Formula	Symmetry	Case	Functional	Result
Cs3MgInSn3	Pmn21	-	DFT (r2SCAN)	formation energy -0.3 eV atom⁻¹
rhombohedral Mg5VO6	R-3m	transition: Néel	HSE06 fit to orders	Weiss temperature θ from exchange constants fitted to HSE06 spin-configuration energies -1804 K
monoclinic Ag3V4O12	C2	-	DFT (r2SCAN)	ρ_calc 4.34 g/cc; decomposition energy (negative if stable) 29 meV per atom; cohesive energy (E_coh) 5.13 eV atom⁻¹; electronic density of states at the Fermi level N(E_F) 0.30 per eV per atom
rhombohedral Sb2TeSe2	R3m	-	r2SCAN+rVV10	formation energy -0.2 eV atom⁻¹
SrMgSi2F12	P-3	-	hybrid DFT (HSE06)	calculated E_g 10.2 eV
orthorhombic KCaFeRu3P4	Pmm2	-	DFT (r2SCAN)	formation energy -0.8 eV atom⁻¹
Si3O4	C2	-	DFT (r2SCAN)	cell volume per atom 14 Å^3/atom
(10-12) trigonal SbAsSe3 surface	P3_1	-	r2SCAN+rVV10	specific surface energy 0.3 J m-2